According to RPBE, ordered Mg0.25Cd0.25Zn0.5O (space group #25) (under biaxial strain of -3% in the (100) plane) has a hole mass (harmonic mean over directions) of 0.674 m_e.
At the DFT-HSE06 level, brookite (titanium dioxide) (under biaxial strain of -1.2% in the (001) plane) shows a calculated smallest direct gap of 3.793 eV. Measurements on unstrained TiO2 (brookite, Pbca) find a band gap of 3.2 eV (direct).
According to DFT (LDA), MnCoP (space group Pnma) has a spin polarisation near the Fermi level of -10.76 % and a largest spin moment on one atom of 2.160 μB.
According to GW (G0W0 from PBE), GeSi2 (space group #119) (uniaxially strained by -2% along [001]) has a calculated smallest direct gap of 0.793 eV.
According to DFT-PBE, Mo2WNb (space group #225) has a lowest optical phonon at the zone centre (negative if imaginary) of 180.7 cm⁻¹.
According to PET-OMAD-S (machine-learned potential), Ga2Al3BP6 (space group P3m1) (remark: without LO-TO splitting) has a highest zone-center phonon of 680 cm⁻¹.
According to r²SCAN+rVV10, TaGaS2Se2 (space group #6) (remark: doubtful: it includes the strain energy of another functional's geometry) has a formation energy of -0.81 eV per atom.
At the DFT-PBE level, NiCoO2 (space group #166) shows a magnetic moment of 0.25 μB per atom.
At the DFT-PBEsol level, TlAgGe2O6 (space group #148) shows a volume of 14.1 Å³ per atom.
According to DFT-PBEsol, AlIn2Sb3 (space group #119) has an elastic constant C33 of 66.12 GPa, an elastic constant C44 of 29.80 GPa, a Poisson's ratio (Hill average) of 0.285, a Vickers hardness (empirical estimate) of 3.498 GPa, a longitudinal speed of sound in a polycrystal of 3.831 km/s and a transverse speed of sound in a polycrystal of 2.099 km/s.
At the PET-OMat-S (machine-learned potential) level, WMoCo2Al4 (space group Pmm2) (-0.5% biaxial strain in the (001) plane) (remark: not the ground state) shows an energy relative to the unstrained cell of 0.460 meV/atom and a mean in-plane stress, positive in tension of -1.107 GPa.
At the DFT-PBE level, ordered Sn0.5Ge0.5S2 (space group #65) shows a density of 3.941 g/cm³, a mean distance to the nearest neighbour of 2.459 Å, a lattice constant a of 8.571 Å, a lattice constant b of 8.579 Å, a lattice constant c of 3.662 Å and a mean distance from the S site to its 3 nearest neighbours of 2.522 Å.
At the DFT-PBEsol level, Hf2Ba2P3Cl3 (space group #187) (under biaxial strain of -1.5% in the (0001) plane) shows a lattice constant a of 6.587 Å, a lattice constant c of 6.179 Å, a density of 5.943 g/cm³, a mean distance to the nearest neighbour of 2.717 Å, a shortest distance from Hf to its first shell of neighbours of 2.538 Å and a longest distance from Hf to its first shell of neighbours of 2.745 Å.
According to DFT-PBEsol, CrCuTe2 (space group #115) has a magnetic moment of 0.75 μB per atom.
According to DFT-PBEsol, Mn2AuZn (space group P4/mmm) (+2% uniaxial strain along [110]) has a lattice constant a of 3.214 Å, a lattice constant c of 5.588 Å, a density of 10.71 g/cm³, a mean distance to the nearest neighbour of 2.636 Å, a shortest distance from Mn to its first shell of neighbours of 2.616 Å and a longest distance from Mn to its first shell of neighbours of 3.214 Å.
According to HSE06@PBE, rubidium hexachloroplumbate (Rb2PbCl6) (space group #225) has a calculated smallest direct gap of 2.366 eV.